formula & symmetry & case & theory & remark & result \\
\hline
a-Al2O3 with a surface OH coverage of 7.2 per nm² & - & reaction O-H* + Mo(NtBu)2(NMe2)2 → O-Mo(NtBu)2(NMe2)* + HNMe2 (Mo(NtBu)2(NMe2)2 = bis(tert-butylimido)bis(dimethylamido)molybdenum) at a full inhibitor layer of bis(dimethylamino)dimethylsilane (bound by SiMe2(NMe2)2 + H* → SiC4H12N* + C2H7N; 1.8 per nm²), 1.11 nm² periodic slab model & optB88-vdW//r2SCAN+rVV10 & not checked against measurements; one patch of a glass that a learned potential made; the separated products may be too high; the slab has a lower form & reaction energy (from the separated reactants to the separated products) 0.05 eV \\
gas-phase formation of Y(SiH3)Cl2 and HCl from YCl3 and SiH4 by silylation & - & - & transition-state theory with Eckart tunneling on r2SCAN-D4//ωB97X-D3(BJ) & not checked against measurements; in ωB97M-V at 300 °C it's limited by the products' separation, so only an upper bound & log10 of the rate constant in cm³ molecule⁻¹ s⁻¹ (100 °C, high-pressure limit) -40.3; log10 of the rate constant in cm³ molecule⁻¹ s⁻¹ (200 °C, high-pressure limit) -33.4; log10 of the rate constant in cm³ molecule⁻¹ s⁻¹ (300 °C, high-pressure limit) -28.9; log10 of the rate constant in cm³ molecule⁻¹ s⁻¹ (400 °C, high-pressure limit) -25.7 \\
pristine (100) facet of Cu & - & ordered monolayer of the phosphonic acid C10H6F17O3P (R-PO(OH)2 → RPO3H* + ½ H2, R = 1H,1H,2H,2H-perfluorodecyl) & r2SCAN+rVV10 on rev-vdW-DF2 geometries & this kind of calculation missed its lab check & packing density with the lowest energy per molecule (out of 2.25, 2.63 and 3.16) 2.63 molecules/nm² \\
bare Ru(0001) & - & bis(ethylcyclopentadienyl)ruthenium adsorbed on a full inhibitor layer of trimethylamine (bound by NMe3 → C3H8N* + ½ H2; 3.2 per nm²), 1.57 nm² cell & transition-state theory on r2SCAN+rVV10 & not checked against measurements; with estimated vibrations & Arrhenius activation energy of molecular desorption (250 °C) 0.72 eV; log10 of the prefactor of molecular desorption in s⁻¹ (250 °C) 18.2; log10 of the rate constant of molecular desorption in s⁻¹ (150 °C) 9.6; log10 of the rate constant of molecular desorption in s⁻¹ (250 °C) 11.3; log10 of the rate constant of molecular desorption in s⁻¹ (350 °C) 12.4 \\
cubic C & No. 227 & hydrostatic tensile loading & RPBE & not checked against measurements & ideal hydrostatic tensile strength (first peak of the true stress) 76.7 GPa; engineering mean linear strain at the peak stress 16 % \\
H-loss channel forming SO⁻ in DEA to gaseous S(O)H & - & - & r2SCAN-D4//ωB97X-D3(BJ) & not checked against measurements & thermochemical threshold energy at 0 K 1.42 eV \\
zinc-blende Si0.5Ge0.5 & No. 216 & (Vac(Si)–B(Ge)) defect complex, an ordered alloy, charge -1, spin 1, about C3v symmetry, nucleus: Ge with 3 Si at 2.42 Å, with the most spin, mean of 3 alike & r2SCAN on HSE06 geometries & the ground state is unsure & net spin on the atom (in its Voronoi cell) 0.304 electrons \\
monoclinic HfO2 & No. 14 & (Vac(O)–C(O)) defect complex, O site (3 × Hf, 2.04–2.14 Å) + O site (4 × Hf, 2.14–2.25 Å), q = 0 & r²SCAN & such values missed their lab check & initial-state O 1s binding-energy shift from the perfect crystal (one atom 3.0 Å from the defect's centre, the higher in value of 2 sorts there) 0.11 eV; initial-state O 1s binding-energy shift from the perfect crystal (one atom 3.3 Å from the defect's centre) 0.04 eV; initial-state O 1s binding-energy shift from the perfect crystal (one atom 3.4 Å from the defect's centre) 0.17 eV; initial-state O 1s binding-energy shift from the perfect crystal (one atom 4.0 Å from the defect's centre) 0.20 eV; initial-state O 1s binding-energy shift from the perfect crystal (one atom 4.7 Å from the defect's centre) -0.31 eV; initial-state O 1s binding-energy shift from the perfect crystal (one atom 5.0 Å from the defect's centre) 0.40 eV \\